Simulation summary

GLLB-SC predicts that Na2TlAgF6 [R3] has a calculated GLLB-SC band gap of 4.32 eV. GLLB-SC predicts that lithium niobite (LiNbO₂) has a calculated GLLB-SC band gap of 2.39 eV.